With PBEsol at r2SCAN's lattice, we obtain for Si on Ga's site next to a vacancy of In in CuAu-I ordered InGaAs2 (P-4m2) (In and Ga in alternate (001) planes (the real alloy is mostly random), charge 0, C1 symmetry, local vibrational mode: the highest of 3) an ω_harm (64-site cell, 1 k-point) of 341 cm⁻¹.
With r2SCAN+rVV10, we obtain for the band of the antisymmetric La-O stretch of OH bonded to three La (mixed with the bend of OH bonded to three La; 2 modes per cell) at the reacting site after the step O-H* + MoO2Cl2 → O-MoO2Cl* + HCl on hydroxylated hexagonal La2O3(0001) surface with 10.0 OH/nm² (1.2 nm² per periodic cell) (remark: such values missed their lab check in r2SCAN+rVV10; one of several forms of this termination; the product may have lower forms; less sure, as it couples to atoms that were held) a harmonic vibrational frequency (intensity-weighted average) of 411 cm⁻¹.
With r2SCAN+rVV10, we obtain for a loss peak (mostly the Ge-H stretch of GeH bonded to three Ge; the lower in wavenumber of 2 such) in the infrared difference spectrum (after less before, reacting groups only, field normal to the surface, 20 cm-1 line width) of the step S-H* + HfCl4 → S-HfCl3* + HCl on fully passivated Ge(100)-2×1 with one SH on each dimer atom along one side of the row and one H on each along the other (1.3 nm² per periodic cell) (remark: the product may have lower forms) a harmonic wavenumber of 2057 cm⁻¹.
With r2SCAN+rVV10, we obtain for the band of the skeletal bend at CH bonded to two C and Ru (mixed with the skeletal bend at Ru bonded to five C and four Ta; bend of CH bonded to two C and Ru; the higher in wavenumber of 2 such; 2 modes per cell) at the reacting site after the step RuCp2 → Ru(C5H5)* + C5H5* on adsorbate-free Ta(110) (1.2 nm² per periodic cell) (remark: such values missed their lab check in r2SCAN+rVV10; the product may have lower forms) a harmonic vibrational frequency (intensity-weighted average) of 838 cm⁻¹.
Calculations on the band of the wag of CH2 bonded to C and N (one mode per cell) at the reacting site after the step (O)2Hf(NEtMe)2* + H2O → (O)2Hf(NEtMe)(OH)* + HNEtMe (earlier: Hf(NEtMe)4 binds at O-H and loses NEtMe as HNEtMe, then the grafted group loses NEtMe as HNEtMe to another O-H) on amorphous SiO2 with 4.1 OH per nm² (1.5 nm² cell) with GGA-PBEsol (remark: such values missed their lab check in r2SCAN+rVV10; one small patch, and a learned potential made the glass; the product may have lower forms) yield a harmonic wavenumber of 1315 cm⁻¹.
With GGA-PBEsol, we obtain for the band of the symmetric N-C stretch of CH3 bonded to N (one mode per cell) at the reacting site before the step NMe2* → NMe* + CH3* (earlier: NMe2 is adsorbed alone) on adsorbate-free Mo(110) (1.1 nm² per periodic cell) (remark: such values missed their lab check in r2SCAN+rVV10) a harmonic wavenumber of 913 cm⁻¹.
Calculations on the band of the antisymmetric deformation of CH3 bonded to Si (6 modes per cell) at the reacting site before the step O-SiMe3* + ZnEt2 → O-ZnEt* + SiMe3Et (earlier: SiMe3(NMe2) binds at O-H and loses NMe2 as HNMe2) on hydroxylated α-Al2O3(0001) with a bridging OH density of 15.3 nm⁻² (1.4 nm² per periodic cell) with rev-vdW-DF2 (remark: such values missed their lab check in r2SCAN+rVV10) yield a harmonic vibrational frequency (intensity-weighted average) of 1443 cm⁻¹.
Calculations on the band of the skeletal bend at CH bonded to two C (the 2nd highest in wavenumber of 3 such; one mode per cell) at the reacting site after the step N-H* + SiPh(OMe)3 → N-SiPh(OMe)2* + MeOH on NH2/NH-terminated β-Si3N4(0001) (6.0 NH2 nm⁻², 6.0 NH nm⁻²) (1.5 nm² per periodic cell) with r2SCAN+rVV10 (remark: such values missed their lab check in r2SCAN+rVV10; the product may have lower forms) yield a harmonic wavenumber of 631 cm⁻¹ and a ν̃_harm with H replaced by ²H of 604 cm⁻¹.
Calculations on the band of the bend of CH bonded to two C and Ru (mixed with the bend of OH bonded to two Ir; the 7th highest in wavenumber of 7 such; one mode per cell) at the reacting site after the step RuCp2 → C10H9Ru* + H* (RuCp2 dissociates at a C-H bond of a ring) on Ir(111), with a quarter layer of O in fcc hollows (2×2) (1.0 nm² cell) with rev-vdW-DF2 (remark: such values missed their lab check in r2SCAN+rVV10; the product may have lower forms) yield a harmonic wavenumber of 788 cm⁻¹.
Calculations on a pair made of carbon replacing oxygen and gallium replacing indium in bixbyite In2O3 (No. 206) (charge +4, C1 symmetry, further mode above the host's phonon bands: the 3rd highest of 5 calculated, largest on an O with 4 In as neighbours) with r²SCAN (remark: the defect has a further local mode, which wasn't calculated) yield a harmonic wavenumber of 667 cm⁻¹.
With RPBE at r2SCAN's lattice, we obtain for carbon replacing oxygen in HfO4Zr (No. 7) (polar orthorhombic phase, Hf and Zr in alternate (001) planes, charge +3, at a 4-fold site of O, C1 symmetry, local vibrational mode: the highest of 2) (remark: its lab check passed, but had no case like this) a harmonic wavenumber of 1024 cm⁻¹.
Calculations on the band of the Ga-O stretch of O bonded to Ga and Si (one mode per cell) at the reacting site before the step O-H* + O-SiH2(NHtBu)* → (O)2SiH2* + tBuNH2 (earlier: SiH2(NHtBu)2 binds at O-H and loses NHtBu as tBuNH2) on a-InGaZnO4 surface at a coverage of 6.9 OH/nm² (1.2 nm² per periodic cell) with GGA-PBEsol (remark: such values missed their lab check in r2SCAN+rVV10; one small patch, and a learned potential made the glass) yield a harmonic wavenumber of 517 cm⁻¹.
Calculations on the band of the Ru-C stretch of CH bonded to two C and Ru (mixed with the skeletal bend at CH bonded to two C and Ru; the higher in wavenumber of 2 such; one mode per cell) at the reacting site after the step RuCp2 → Ru(C5H5)* + C5H5* on adsorbate-free Ru(0001) (1.0 nm² per periodic cell) with r2SCAN+rVV10 (remark: such values missed their lab check in r2SCAN+rVV10; the product may have lower forms) yield a harmonic wavenumber of 390 cm⁻¹ and a ν̃_harm with H replaced by ²H of 377 cm⁻¹.
With GGA-PBEsol, we obtain for the band of the wag of NH2 bonded to Al (mixed with the rock of NH2 bonded to Al; Al-N stretch of NH2 bonded to Al; the highest in wavenumber of 4 such; one mode per cell) on NH2/NH3-terminated AlN(0001) (3:1 ratio, all surface Al atoms capped) (1.0 nm² per periodic cell) (remark: the slab has an unscreened polarization field) a harmonic wavenumber of 745 cm⁻¹.
With RPBE at r2SCAN's lattice, we obtain for a pair made of sulfur replacing nitrogen and the nitrogen vacancy in hexagonal GaN (charge 0, Cs symmetry, local vibrational mode: the 3rd highest of 3, in a phonon gap) (remark: its lab check passed, but had no case like this; the structure may be metastable in r2SCAN) a harmonic wavenumber of 354 cm⁻¹.
Calculations on the band of the Si-H stretch of SiH bonded to three Si (4 modes per cell) at the reacting site after the step GeCl4(g) → GeCl3* + Cl* (at two bonded surface atoms (bare Si and bare Si)) on otherwise H-covered Si(110) (1.3 nm² cell) with GGA-PBEsol (remark: the product may have lower forms) yield a harmonic vibrational frequency (intensity-weighted average) of 2117 cm⁻¹.